Formula  Case  Functional  Remark  Impurity segregation energy at the most favourable site with respect to a substitutional lattice site in bulk RuAl (negative = exothermic) [eV]
Al_Ru at the Σ5 (210)[001] STGB of CsCl-type RuAl  antisite atoms at a planar density of 1 per 1.19 nm²  r2SCAN  not checked against measurements  -1.61